Al_Hf in a stack of (010)-oriented m-HfO2 between (001)-oriented TiN electrodes (in m-HfO2, 10.7 Å from the outermost atomic plane of the electrode at interface 1, coordinated by 7 O, 9.4×10¹³ cm⁻²) was studied in r²SCAN (remark: one site in one model), where its defect charge state with EF aligned to the electrode Fermi level equals -1 e, its number of electrons the electrode gains from the defect, from Bader analysis equals -0.45, its Bader charge on Al equals 2.60 e and its closest-neighbor bond length of the Al atom, to O equals 1.84 Å.